DFT-PBEsol run on Ti2CuSn (space group P4/mmm, no. 123) finished: density of states N(E) averaged over approximately EF ± 0.2 eV = 1.025 states/eV per atom, ⟨vF⟩ = 2.919 10⁵ m/s, Voigt–Reuss–Hill shear modulus = 54.91 GPa, E_Hill = 144.4 GPa, second-order elastic constant C11 = 168.9 GPa, second-order elastic constant C12 = 102.3 GPa
AM05 run on Mg4ZnGa (space group I422) finished: density of states N(E) averaged over approximately EF ± 0.2 eV = 0.389 states/eV per atom
MGGAC run on Ta3Pd2Zn (space group P4mm), on the lattice of Zr3Pd2Zn finished: density of states N(E) averaged over approximately EF ± 0.2 eV = 0.664 states/eV per atom
DFT (LDA) run on ScAu2Sn (space group I4/mmm) finished: density of states N(E) averaged over approximately EF ± 0.2 eV = 0.366 states/eV per atom, ⟨vF⟩ = 8.627 10⁵ m/s
DFT (LDA) run on Ga5As2Sb3 (space group R3m) finished: density of states N(E) averaged over approximately EF ± 0.2 eV = 0.033 states/eV per atom
DFT-PBEsol run on Sn3Ge5 (space group P-4m2), -0.75% biaxial strain in the (110) plane finished: density of states N(E) averaged over approximately EF ± 0.2 eV = 0.064 states/eV per atom, strain-induced change in total energy = 0.877 meV per atom, average in-plane stress (tensile positive) = -0.709 GPa
DFT-PBEsol run on CoCu3 (space group R-3m, no. 166), fixed CoPt3 cell finished: density of states N(E) averaged over approximately EF ± 0.2 eV = 0.798 states/eV per atom, ⟨vF⟩ = 3.818 10⁵ m/s, near-EF spin polarization = -56.59 %, largest atomic spin magnetic moment = 1.841 μB
PBEsol+SOC run on gallium bismuthide (space group Fm-3m, no. 225) finished: density of states N(E) averaged over approximately EF ± 0.2 eV = 0.452 states/eV per atom, ⟨vF⟩ = 12.48 10⁵ m/s
WC run on Lu2BiTe (space group R-3m, no. 166) finished: density of states N(E) averaged over approximately EF ± 0.2 eV = 0.400 states/eV per atom, ⟨vF⟩ = 6.468 10⁵ m/s
rev-vdW-DF2 run on Zr2SSe2Te (space group Cm, no. 8), ε_[010] = -1.5%, uniaxial finished: density of states N(E) averaged over approximately EF ± 0.2 eV = 0.146 states/eV per atom, strain-induced change in total energy = 1.802 meV per atom, uniaxial tensile stress (negative in compression) = -1.298 GPa
WC run on NiAl5 (space group P-3m1, no. 164) finished: density of states N(E) averaged over approximately EF ± 0.2 eV = 0.391 states/eV per atom
AM05 run on Ti5Ga (space group Cmmm), +3% uniaxial strain along [001] finished: density of states N(E) averaged over approximately EF ± 0.2 eV = 1.302 states/eV per atom